Compound & Symmetry & System & Functional & Remark & Result \\
\hline
Ag3CuIn8 & C222 & - & PBE & - & ΔHf -0.03 eV atom⁻¹ \\
Hf1 N2 V1 & P4/mmm & - & PBE & not the ground state & DOS within ~0.2 eV of EF 0.699 states/eV per atom; Fermi-surface average of vF 3.636 10⁵ m/s; spin polarization near EF 49.66 %; maximum spin magnetic moment on a single atom 1.350 μ_B \\
ordered In0.8Al0.2P & R3m & - & GFN1-xTB (tight binding) & - & lowest ω_opt(Γ) (< 0 if imaginary) 34.89 cm^-1 \\
Co2 Ni1 Pt1 Si4 & Pm & -1% biaxial strain in the (001) plane & GFN1-xTB (tight binding) & doubtful: it relaxed to a cell whose proportions differ from the given one's by over 8% & V/N 13.5 Å3/atom \\
B1 S1 W4 & I-4m2 & - & PET-MAD-S 1.6 (machine-learned potential) & - & V/N 14.1 Å3/atom \\
Bi1 S4 V1 & P-6m2 & no spin & PBE+D3(BJ) & - & a 3.459 Å; unit-cell parameter c 11.27 Å; calculated density 5.522 g/cm^3; avg. NN distance rNN 2.559 Å \\
In1 Li2 Pb1 & P4/mmm & - & PBE+D3 & doubtful: the k-mesh, or the interpolation on it, may be too coarse & DOS within ~0.2 eV of EF 0.304 states/eV per atom; Fermi-surface average of vF 9.433 10⁵ m/s \\
Al2 In1 N3 & Immm & - & GW (G0W0@PBE) & - & theoretical band gap 3.39 eV \\
L12 VRh3 & - & +1.6% uniaxial strain along [001] & PBE & - & DOS within ~0.2 eV of EF 0.610 states/eV per atom; Fermi-surface average of vF 4.756 10⁵ m/s \\
B2 N1 P1 & P-4m2 & - & PET-OMAD-S (machine-learned potential) & - & bulk modulus K 224 GPa \\
hcp Ru & P6_3/mmc & -2.4% biaxial strain in the (10-10) plane & PBE & without LO-TO splitting & maximum zone-center phonon frequency (no LO-TO splitting) 293 cm^-1 \\
Al1 Mg2 O6 V1 & Cc & - & PBE & doubtful & me* 7.78 mₑ \\
Cd2 S3 Se1 Zn2 & P3m1 & +1.2% uniaxial strain along [1-100] & Stillinger-Weber (force field) & - & energy relative to the unstrained structure 0.962 meV per atom; uniaxial stress (tension positive) 1.161 GPa \\
β-tridymite SiO2 & P63/mmc & +0.8% uniaxial strain along [0001] & PBEsol & - & energy relative to the unstrained structure 0.645 meV per atom; uniaxial stress (tension positive) 1.639 GPa \\
Be3 Cd1 O4 & Pm & - & PBEsol & - & static relative permittivity 9.3 \\
Mo3 Ta1 & Pmma & - & EAM (force field) & - & total energy with respect to the Fm-3m-ordered phase 8.917 meV per atom \\